DFT results

- Al2MoRh in P4/mmm, No. 123: WC density of electronic states g(E) within roughly 0.2 eV on either side of the Fermi level 0.609 states/eV per atom, average band velocity magnitude at EF 5.396 10⁵ m/s